First-principles data

formula  case  method  smallest Wiberg bond order among the Ir–OH bonds  largest Ir–O(hydroxo) Wiberg bond index  Wiberg bond index (WBI) of the Ir–water bond
aqueous [Ir(OH)5(H2O)]⁻ ion  spin-1/2 octahedral complex  ωB97M-V/SMD//B3LYP-D4 with no outer waters  0.55  0.56  0.27